DFT results

We ran r2SCAN+U on NaUI4Cl2 in C2 and found that its ⟨ω_ph⟩ is 96 1/cm, its Debye temperature from the mean phonon frequency is 184 K, its maximum phonon gap is 102 1/cm, its E_ZPE is 17.8 meV per atom and its constant-volume specific heat capacity at 298 K is 0.231 J/g·K.